Calculated properties

hexagonal Y166 [No. 191] by DFT (r2SCAN) (remark: the magnetic order is undecided) → net magnetic moment μ 1.6 μB/atom
monoclinic Au4Ga4U3 [No. 12] by DFT (r2SCAN) → net magnetic moment μ 0.0 μB/atom
orthorhombic CuK2P [No. 63] by r2SCAN+rVV10 → net magnetic moment μ 0.0 μB/atom
hexagonal BaSnZn [No. 187] by DFT (r2SCAN) → net magnetic moment μ 0.0 μB/atom
tetragonal HfSe2Si2Zr [No. 129] by DFT (r2SCAN) → net magnetic moment μ 0.0 μB/atom
rhombohedral O6RaSr2W [No. 160] by DFT (r2SCAN) → net magnetic moment μ 0.0 μB/atom
tetragonal CuIn2N4P [No. 82] by DFT (r2SCAN) → net magnetic moment μ 0.0 μB/atom
rhombohedral Br12Cs4Sn3 [No. 160] by r2SCAN+rVV10 → net magnetic moment μ 0.0 μB/atom